Simulation summary

| Compound | Space group | Case | Functional | Result |
|---|---|---|---|---|
| B3 aluminium phosphide | - | - | DFT-PBE | volume 21 Å³ per atom |
| ordered Cd<sub>0.2</sub>Zn<sub>0.8</sub>Se | R3m | (11-20) face, 4.0 Å film | DFT (LDA) | electron affinity 3.6 eV |
| CoRuSi<sub>2</sub> | P2<sub>1</sub> | - | PET-OMat-S (machine-learned potential) | shear modulus (Hill average) 94.81 GPa; Young's modulus (Hill average) 246.3 GPa; Poisson's ratio (Hill average) 0.299; longitudinal speed of sound in a polycrystal 6.682 km/s; transverse speed of sound in a polycrystal 3.580 km/s; elastic Debye temperature 518.0 K |
| pyrite-type stannic oxide | - | (001) face, 5.2 Å film | DFT-PBE | surface energy 1.3 J/m² |
| SiGe | P-3m1 | Bi substituting for Ge (next to 4 Si), 1 in 16 | DFT (LDA) | theoretical gap between filled and empty levels 0.000 eV |
| NiPd<sub>5</sub> | P-3m1 | - | MEAM (force field) | volume 14 Å³ per atom |
| SiTiY | P4/nmm | (100) face, 4.0 Å film | BLYP | work function 2.0 eV |
| monoclinic Cr<sub>3</sub>Se<sub>4</sub> | C2/m | (001) face, 17.2 Å film | DFT-PBE | work function 4.9 eV |